First-principles data

- ordered NiGe₀.₂₅Si₀.₇₅ [R3, #146], Al on the Ge site, 1 in every 4 substituted: PBEsol lattice constant a 6.345 Å, lattice constant c 7.887 Å, mean distance from the doped site to its 7 nearest neighbours 2.450 Å, change in volume per atom -0.613 %
- low quartz (SiO₂), N on the O site, N doping level: 16.7%: PBEsol net spin moment of the cell 1 μB
- anatase-type ZrO₂ [I4₁/amd, #141]: PBE lattice constant a 4.027 Å, lattice constant c 10.76 Å
- ordered Al₀.₅Ga₁.₅O₃ [Cm, #8]: PBE energy of mixing from Ga2O3 and Al2O3 in the C2/m structure 1.250 meV/atom